ordered ZrTe$_{0.25}$Se$_{1.75}$ (space group P3m1) by HSE06+D3(BJ) (remark: doubtful: it includes the strain energy of another functional's geometry) => ΔH$_{mix}$ relative to ZrTe$_2$ (P$\bar{3}$m1) and ZrSe$_2$ (P$\bar{3}$m1) 7.221 meV per atom